Computed values

Q: What does r2SCAN+U give for KLiMn2Si4O12 (C2/m)?
A: The E_AFM − E_FM at the same geometry is -61.7 meV per magnetic atom, the change in E_AFM − E_FM per 1% volume expansion is 0.47 meV per magnetic atom, the moment magnitude with parallel spin alignment relative to that with antiparallel alignment is 1.01 and the relative volume difference between parallel and antiparallel spin alignments (parallel minus antiparallel) is 0.11 %.

Task: estimate the DFT (r2SCAN) result for mcconnellite (CuCrO2).
Answer: E_AFM − E_FM at the same geometry -26.5 meV per magnetic atom, change in E_AFM − E_FM per 1% volume expansion 5.28 meV per magnetic atom, relative volume difference between parallel and antiparallel spin alignments (parallel minus antiparallel) 1.11 %, moment magnitude with parallel spin alignment relative to that with antiparallel alignment 1.02, absolute value of the change in E(↑↓) − E(↑↑) for a volume expansion of 1% 5.28 meV per magnetic atom and abs(ΔV/V) required for degeneracy of the parallel and antiparallel spin configurations 3.2 %

Q: What does DFT (r2SCAN) give for monoclinic Rb4ZnFe2GeS8 (P2)?
A: The E_AFM − E_FM at the same geometry is -608.8 meV per magnetic atom, the change in E_AFM − E_FM per 1% volume expansion is 7.73 meV per magnetic atom, the relative volume difference between parallel and antiparallel spin alignments (parallel minus antiparallel) is 3.02 % and the moment magnitude with parallel spin alignment relative to that with antiparallel alignment is 1.08.

Q: What does DFT (r2SCAN) give for inverse Heusler Fe2RhGe?
A: The E_AFM − E_FM at the same geometry is 145.9 meV per magnetic atom, the change in E_AFM − E_FM per 1% volume expansion is -2.86 meV per magnetic atom, the relative volume difference between parallel and antiparallel spin alignments (parallel minus antiparallel) is -0.94 % and the moment magnitude with parallel spin alignment relative to that with antiparallel alignment is 1.02.

Q: What does DFT (r2SCAN) give for CaCu5-type YCo5?
A: The E_AFM − E_FM at the same geometry is 97.7 meV per magnetic atom, the change in E_AFM − E_FM per 1% volume expansion is -2.41 meV per magnetic atom, the relative volume difference between parallel and antiparallel spin alignments (parallel minus antiparallel) is -1.57 % and the moment magnitude with parallel spin alignment relative to that with antiparallel alignment is 1.07.

Task: estimate the DFT (r2SCAN) result for orthorhombic Mn2CoGe2 (Pmma).
Answer: E_AFM − E_FM at the same geometry 50.2 meV per magnetic atom, change in E_AFM − E_FM per 1% volume expansion -1.69 meV per magnetic atom, relative volume difference between parallel and antiparallel spin alignments (parallel minus antiparallel) -1.05 % and moment magnitude with parallel spin alignment relative to that with antiparallel alignment 1.02

Q: What does r2SCAN+U give for Na2MgMnO4 (P2/m)?
A: The E_AFM − E_FM at the same geometry is -1.8 meV per magnetic atom, the change in E_AFM − E_FM per 1% volume expansion is 0.08 meV per magnetic atom, the moment magnitude with parallel spin alignment relative to that with antiparallel alignment is 1.00, the relative volume difference between parallel and antiparallel spin alignments (parallel minus antiparallel) is 0.01 %, the absolute value of the change in E(↑↓) − E(↑↑) for a volume expansion of 1% is 0.08 meV per magnetic atom and the abs(ΔV/V) required for degeneracy of the parallel and antiparallel spin configurations is 22.0 %.

Q: What does r2SCAN+U give for O3-type KCrO2?
A: The E_AFM − E_FM at the same geometry is -5.4 meV per magnetic atom, the change in E_AFM − E_FM per 1% volume expansion is 1.86 meV per magnetic atom, the moment magnitude with parallel spin alignment relative to that with antiparallel alignment is 1.01, the relative volume difference between parallel and antiparallel spin alignments (parallel minus antiparallel) is 0.47 %, the absolute value of the change in E(↑↓) − E(↑↑) for a volume expansion of 1% is 1.86 meV per magnetic atom and the abs(ΔV/V) required for degeneracy of the parallel and antiparallel spin configurations is 1.4 %.

Task: estimate the r2SCAN+U result for cubic perovskite AgNiF3.
Answer: E_AFM − E_FM at the same geometry -81.2 meV per magnetic atom, change in E_AFM − E_FM per 1% volume expansion 2.63 meV per magnetic atom, relative volume difference between parallel and antiparallel spin alignments (parallel minus antiparallel) 0.65 %, moment magnitude with parallel spin alignment relative to that with antiparallel alignment 1.02, relative decrease in the AFM stabilization energy for a 1% volume expansion 3.2 % and stabilisation energy of antiparallel over parallel spin order on the same fixed structure 81 meV per magnetic atom

Q: What does r2SCAN+rVV10 give for orthorhombic CrOCl (Pmmn)?
A: The E_AFM − E_FM at the same geometry is 0.1 meV per magnetic atom, the change in E_AFM − E_FM per 1% volume expansion is 0.00 meV per magnetic atom, the moment magnitude with parallel spin alignment relative to that with antiparallel alignment is 1.00, the relative volume difference between parallel and antiparallel spin alignments (parallel minus antiparallel) is 0.00 %, the absolute value of the change in E(↑↓) − E(↑↑) for a volume expansion of 1% is 0.00 meV per magnetic atom and the abs(ΔV/V) required for degeneracy of the parallel and antiparallel spin configurations is 32.1 %.

Q: What does r2SCAN+U give for monoclinic FeCO3 (C2/c)?
A: The E_AFM − E_FM at the same geometry is -6.6 meV per magnetic atom, the change in E_AFM − E_FM per 1% volume expansion is 0.30 meV per magnetic atom, the relative volume difference between parallel and antiparallel spin alignments (parallel minus antiparallel) is 0.08 %, the moment magnitude with parallel spin alignment relative to that with antiparallel alignment is 1.00, the absolute value of the change in E(↑↓) − E(↑↑) for a volume expansion of 1% is 0.30 meV per magnetic atom and the abs(ΔV/V) required for degeneracy of the parallel and antiparallel spin configurations is 21.8 %.

Task: estimate the r2SCAN+U result for tetragonal Rb2MnBr5 (P4/mmm).
Answer: E_AFM − E_FM at the same geometry -23.0 meV per magnetic atom, change in E_AFM − E_FM per 1% volume expansion -1.48 meV per magnetic atom, relative volume difference between parallel and antiparallel spin alignments (parallel minus antiparallel) -0.65 % and moment magnitude with parallel spin alignment relative to that with antiparallel alignment 1.01